Simulation summary

We ran PET-OMat-S (machine-learned potential) on NiZrB$_4$ in Cmmm (remark: without LO-TO splitting) and found that its highest zone-center phonon frequency is 976 cm⁻¹.